Calculated properties

crystal  symmetry  case  theory  remark  result
rutile HfO2  -  neutral Vac_O defect, 24-atom host supercell  DFT-r2SCAN  -  average outward breathing displacement of the defect's nearest neighbours -0.018 Å; maximum atomic displacement in the host lattice 0.050 Å
Co2 Ga1 Nb2 Sb1  I-42d  -  GAM  doubtful: it includes the strain energy of another functional's geometry  formation energy from the elements 0.00 eV atom⁻¹
Mg2 S7 Zn5  R3m  Cd_Zn defect (site 5 of 5), on 1 of 15 sublattice sites  DFT-HSE06  -  computed largest energy gap near the Fermi level 3.384 eV; computed E_gap (HOMO-LUMO) 3.384 eV
RuPt  P4/nmm  (110) surface, 3.8 Å film  DFT-r2SCAN  -  E_vac − E_F 5.38 eV